Simulation summary

Sn2V2CGe3 (Pmm2) was studied in PET-OMat-S (machine-learned potential), where its mean atomic volume equals 21.8 Å^3/atom.
NaBSiS4 (I-4) was studied in LDA, where its mean atomic volume equals 19.2 Å^3/atom.
Within r2SCAN+SOC, Ti3Pt2Al (P4/mmm) is found to have a mean atomic volume of 15.5 Å^3/atom.
ZrCuAg (I4mm) was studied in AM05, where its mean atomic volume equals 16.6 Å^3/atom.
Ca6InGaO2 (Fm-3m) (2 GPa) was studied in PBEsol+D3(BJ), where its mean atomic volume equals 20.4 Å^3/atom.
LaPdNiZn (R3m) was studied in vdW-DF, where its mean atomic volume equals 20.5 Å^3/atom.
AlB4N5 (I-4) ((001) biaxial strain, ε = +4.5%) was studied in PET-MAD-S 1.6 (machine-learned potential), where its mean atomic volume equals 7.1 Å^3/atom.
Within PET-OMAD-S (machine-learned potential), In5GaAs2Sb4 (C2) ((001) biaxial strain, ε = +1.5%) is found to have a mean atomic volume of 31.8 Å^3/atom.